First-principles data

Formula; Space group; Method; Remark; Energy of mixing from Ca5MgS6 and Ca5MgTe6 in the C2/m structure [meV/atom]
Ca₅MgTeS₅; Cm; HSE06 hybrid DFT; doubtful: it includes the strain energy of another functional's geometry; 38.60